IrAl (R-3m, rhombohedral), in the unit cell of AlCu by r²SCAN -> mean density of states in a window of roughly ±0.2 eV centred on EF 0.423 states/eV per atom, mean Fermi velocity ⟨vF⟩ 8.230 10⁵ m/s
MoSeTe (P63mc), +1.6% biaxial strain in the (0001) plane by LDA -> strain energy 6.401 meV per atom, mean in-plane stress σ∥ (positive = tensile) 2.984 GPa
SnZrS2Se2 (P3m1, trigonal), under uniaxial strain of -2% in the [1-100] direction by PBE+D3(BJ) (remark: doubtful: the gap is so narrow that the bands may be inverted) -> direction-averaged hole mass mh (harmonic mean) 0.298 m_0
TaNb3N4 (P-6m2), +1.5% uniaxial strain along [0001], other dimensions held by PBEsol -> mean density of states in a window of roughly ±0.2 eV centred on EF 0.081 states/eV per atom, strain energy 5.753 meV per atom, uniaxial stress (tension positive) 11.77 GPa
InAl5N6 (P4/mmm, tetragonal) by r²SCAN -> conduction-band effective mass 0.42 m_0
ordered TiS0.5Se1.5, 2D sheet, uniaxial strain of +1.5% in the sheet plane, transverse to the shortest primitive vector, no Poisson relaxation by r²SCAN -> electron work function 5.42 eV
Pb2TiNbO6 (P4/mmm) by SevenNet-l3i5 (machine-learned potential) (remark: without LO-TO splitting) -> highest optical phonon frequency at Γ 547 1/cm
ordered In0.5Ga0.5N (Cm, monoclinic), under uniaxial strain of -0.5% in the [010] direction by GLLB-SC -> conduction-band effective mass 0.10 m_0
WSTe (P3m1, trigonal) by rVV10 -> mean density of states in a window of roughly ±0.4 eV centred on EF 0.436 states/eV per atom
Al2Ga3N3As2 (R3m) by PET-MAD-S 1.6 (machine-learned potential) (remark: doubtful: it includes the strain energy of another functional's geometry) -> formation energy from the elements -0.22 eV per atom
SnMnS3 (R3m, rhombohedral) by vdW-DF-C09 -> calculated energy gap 0.00 eV
PtFeSb (P-62m, hexagonal), at 4 GPa by PBE -> calculated energy gap 0.00 eV
Pd3Pt3CoMn (P-4m2, tetragonal), under uniaxial strain of -2.4% in the [001] direction by PBE -> V/N 14.8 Å³/atom
TiO2 (P3221), +2.4% biaxial strain in the (0001) plane, other dimensions held by GFN1-xTB (tight binding) (remark: doubtful) -> conduction-band effective mass 2.05 m_0 [experiment: unstrained TiO2 (anatase, I41/amd): electron mass = 1 m_e (single crystal)]
Ga2Se2Te, 2D sheet, in the unit cell of Sb2Se2Te by revPBE (remark: doubtful) -> mean density of states in a window of roughly ±0.2 eV centred on EF 0.451 states/eV per atom
ordered In0.5Ga1.5O3 (R3, rhombohedral), ε_biax = +3% in the (0001) plane by LDA -> V/N 10.5 Å³/atom